solid Ta(C5H15N2Si)2(NHtBu)(NtBu) (C5H15N2Si has SMILES CN(C)[N-][Si](C)(C)C) (hypothetical molecular crystal built by substitution in the Nb analogue's structure, P21/c, 4 f.u. in the primitive cell, crystallographic disorder replaced by an ordered arrangement) was studied in rev-vdW-DF2, where its average Ta-N bond distance equals 2.102 Å, its minimum intermolecular H–H distance equals 2.13 Å, its smallest intermolecular C–H separation equals 2.80 Å and its minimum intermolecular C–C distance equals 3.48 Å.